According to PBEsol, SnNb$_{3}$C$_{2}$Ge$_{2}$ (space group Pmm2, No. 25) has a volume of 18.1 Å³ per atom. According to r2SCAN, the Ca-Au compound Ca$_{2}$Au (space group I4/mmm, No. 139) (on the lattice of Ca2Rh) has a resistivity from phonons at 300 K (in the basal plane) of 10.64 μΩ cm, a resistivity from phonons at 300 K (along c) of 9.442 μΩ cm, an electron-phonon coupling constant λ of 0.231 and an electrons' mean free path at 300 K of 13.66 nm.